reaction [Ni(H<sub>2</sub>O)<sub>6</sub>]²⁺ + C<sub>6</sub>H<sub>5</sub>O⁻ ⇌ [Ni(C<sub>6</sub>H<sub>5</sub>O)(H<sub>2</sub>O)<sub>5</sub>]⁺ + H<sub>2</sub>O in aqueous solution, ligand, in any protonation state: phenolate | ωB97M-V/SMD//B3LYP-D4 with no outer waters (remark: this method missed its lab check; the method's mean absolute error on like measurements is 8.1 log units) | log₁₀ K<sub>bind</sub> (25 °C) 8.1 | ΔG° of reaction at 25 °C -46.3 kJ/mol
isolated neutral Mo–Ba atom pair, lowest state found, referenced to the free atoms | scalar-relativistic MP2 (remark: not checked against measurements) | pair potential V(r) at r = 1.4 Å 50.20 eV | pair potential V(r) at r = 1.5 Å 31.98 eV | pair potential V(r) at r = 1.6 Å 19.86 eV | pair potential V(r) at r = 1.8 Å 6.814 eV | pair potential V(r) at r = 2.6 Å 0.627 eV
dissociative electron capture by gaseous CH<sub>2</sub>=CF to yield CH<sub>2</sub>C and F⁻, parent molecule: 1-fluorovinyl radical | ωB97M-V//ωB97X-D3(BJ) (remark: not checked against measurements) | thermodynamic threshold energy at 0 K 0.46 eV
cyclo[CH2CH2CH2CH2CH2CH2CH2CH2] adsorbed on Cu(111) | RPBE//rev-vdW-DF2 (remark: the same calculation in rev-vdW-DF2 missed its lab check) | chemisorption or physisorption energy (negative if bound) 0.41 eV | formation energy with CH<sub>4</sub>(g) and H<sub>2</sub>(g) as reference states 7.20 eV
isolated neutral Sc–La atom pair, lowest state found, referenced to the free atoms | scalar-relativistic LDA (remark: not checked against measurements) | pair potential V(r) at r = 0.3 Å 7537.0 eV | pair potential V(r) at r = 0.35 Å 5085.7 eV | pair potential V(r) at r = 0.4 Å 3581.3 eV | pair potential V(r) at r = 0.45 Å 2606.0 eV | pair potential V(r) at r = 0.5 Å 1907.7 eV | pair potential V(r) at r = 0.6 Å 1042.6 eV
Cl⁺ elimination from MoCl<sub>3</sub>I⁺ in vacuum to yield MoCl<sub>2</sub>I | ωB97M-V//ωB97X-D3(BJ) (remark: not checked against measurements) | dissociation energy at 0 K 7.63 eV
Si(100)(2×1) with 0.5 ML NH<sub>2</sub> and 0.5 ML H paired on each dimer, with NH<sub>2</sub> confined to one side of the row, O atom (bonded to 2 Si of the surface) of reacted H2O2 (split into H2O (with no bond to the surface) and O (on Si)), θ = 0.85 nm⁻² | r2SCAN on r2SCAN+rVV10 geometries (remark: other products may be lower) | Q<sub>Bader</sub> of O (ground state) -1.63 e | Bader charge on O in the core-hole state, including the charge of the hole -0.95 e | Bader electrons gained by the adsorbate upon core-hole creation (overestimates the charge transfer) 0.31
one Mo atom on free-standing monolayer 1H-WSe2 with O in place of one Se of the upper face | RPBE on r2SCAN+rVV10 geometries (remark: the same calculation in r2SCAN+rVV10 missed its lab check) | saddle-point energy for permeation relative to the free atom 0.34 eV | energy relative to an adatom on the pristine sheet at the transition state for passing through 0.59 eV
carbon-depositing step CNH* → NH* + C* on mixed aluminum/rhodium-terminated RhAl(110) | r2SCAN+rVV10//rev-vdW-DF2 (remark: the same calculation in rev-vdW-DF2 missed its lab check) | reaction barrier measured from the adsorbed reactant 1.97 eV
isolated neutral Ni–Pd atom pair, lowest state found, referenced to the free atoms | scalar-relativistic ωB97M-V (remark: not checked against measurements) | pair potential V(r) at r = 1.3 Å 30.50 eV | pair potential V(r) at r = 1.4 Å 18.70 eV | pair potential V(r) at r = 1.5 Å 11.21 eV | pair potential V(r) at r = 1.6 Å 6.281 eV | pair potential V(r) at r = 1.8 Å 1.256 eV | pair potential V(r) at r = 2 Å -0.665 eV
a-In–Ga–Zn–O with cation ratio In:Ga:Zn = 1:1:4, Zn atom (bonded to 4 O; 3.75 Å from the defect) at interstitial H (charge -1; as H on metal; nearest metals Ga at 1.6 Å, In at 2.2 Å, Zn at 2.5 Å, In at 3.4 Å and Ga at 3.5 Å) | HSE06 on r2SCAN geometries (remark: such values missed their lab check; a learned potential made the glass; usually not the lowest form at this charge; includes a lasting rearrangement of the glass; the sign means little, as η is near 1) | C_Q (e²qQ/h) of ⁶⁷Zn -16.0 MHz
TiN(100) slab with N/Ti termination and a CH<sub>3</sub>O adsorbate layer, slab area 1.07 × 10⁻¹⁴ cm² per cell | r2SCAN+rVV10//rev-vdW-DF2 (remark: not checked against measurements) | average formation energy per adsorbate at a coverage of 9.3 nm⁻², relative to gas-phase CH<sub>4</sub>, H<sub>2</sub>O and H<sub>2</sub> -0.05 eV | average formation energy per adsorbate at a coverage of 10.2 nm⁻², relative to gas-phase CH<sub>4</sub>, H<sub>2</sub>O and H<sub>2</sub> 0.09 eV | average formation energy per adsorbate at a coverage of 11.2 nm⁻², relative to gas-phase CH<sub>4</sub>, H<sub>2</sub>O and H<sub>2</sub> 0.20 eV